DFT results

compound  space group  method  result
Si₉O₄N₆  P2₁, #4  DFT-r2SCAN  G-modulus 86 GPa; Young's modulus E 210 GPa
ZrBa₂Si₂  Ibam, #72  r2SCAN+rVV10  volume 33.9 Å^3/atom
Ca3Al2Si3O12  Ia-3d  an estimate of Eu²⁺'s light (r2SCAN+U ΔSCF and a learned potential's force constants, scaled to measurement)  estimated Eu²⁺ 5d–4f emission energy 1.60 eV
Ga₄ZrTm(1 0 3̄)  C2/m, #12  DFT-r2SCAN  surface energy γ 1.21 J m-2